Computed values

formula, symmetry, functional, remark, elastic Debye temperature [K]
In5La4Se13, "Pbam, orthorhombic", r2SCAN, -, 221.7
Cu2MnSn, "I4/mmm, tetragonal", MACE-MPA-0 (machine-learned potential), not the ground state, 288.2